First-principles data

Formula & Space group & System & Method & Electron potential-energy step across the fault, towards the cation face [eV] \\
\hline
hexagonal CSi & P6$_3$mc, #186 & (0001) 1SSF(4,2), 6H polytype, Zhdanov numbers counted towards the Si face, under 2% tensile biaxial strain in the plane & LDA on r²SCAN geometries & -0.002 \\
cubic SeZn & F$\bar{4}$3m, #216 & intrinsic stacking fault (ISF) on (111), under 2% tensile biaxial strain in the plane & PBEsol on r²SCAN geometries & 0.027 \\